crystal; space group; theory; modulus of rigidity [GPa]; elastic modulus [GPa]
Ni8Rh15ZrO32; P1; r2SCAN+U; 44; 122
FeB-type MnB; Pnma; r²SCAN; 194; 471
BaLaPd2Sb2; P-3m1; GGA-PBEsol; 28; 74
LaAu; Cmcm; r²SCAN; 18; 50
Ta2Nb5Mo4; C2/m; r²SCAN; 59; 162
ThRh4B4; P4_2/nmc; r²SCAN; 99; 262
Sc10Ga3Sb3; P-62m; r2SCAN+rVV10; 60; 144
Y2BiO2; I4/mmm; r²SCAN; 36; 94
CuSb; P63/mmc; r²SCAN; 29; 78
BaAg5; P6/mmm; r2SCAN+rVV10; 18; 50
KNaGa2O4; I-4; r²SCAN; 31; 81
NiZnGa; P4/nmm; r2SCAN+rVV10; 34; 96
Sc2RuIn; P4/mmm; GGA-PBEsol; 54; 138
Gd2Al3Si4; Cmce; r²SCAN; 53; 133
Zr4Cd2N; Fd-3m; r2SCAN+rVV10; 51; 136
Ti6ON2; Pnnm; r2SCAN+rVV10; 119; 301